Computed values

compound	symmetry	theory	crystallographic density Dx [g cm⁻³]	density of states at the Fermi level [per eV per atom]
orthorhombic AuGa	Pnma, orthorhombic	DFT-PBEsol	12.74	0.25